Simulation summary

| Crystal | Space group | Theory | Result |
|---|---|---|---|
| Ba2LaCu6 | P6/mmm | DFT (r2SCAN) | average Bader volume of Ba 26.5 Å³; average Bader volume of La 24.7 Å³; average Bader volume of Cu 21.7 Å³ |
| RaSr2S3 | P-3m1 | r²SCAN+rVV10 | average Bader volume of Ra 30.9 Å³; average Bader volume of Sr 19.3 Å³; average Bader volume of S 36.6 Å³ |